Computed values

derived from AMSET without the carriers' screening of phonons (r2SCAN's bands fitted to HSE06's, with spin-orbit coupling), and from the phonons' Boltzmann equation (r2SCAN) predicts that schafarzikite-type MgSb₂O₄ (temperature: 300) has a peak n-type ZT at 900 K with the lattice thermal conductivity scaled from 300 K of 0.21.